r2SCAN+D4 run on Nb2S (space group P4/nmm) finished: exfoliation energy = 33.0 meV/Å^2, E_exf (no vdW term) = 14.0 meV/Å^2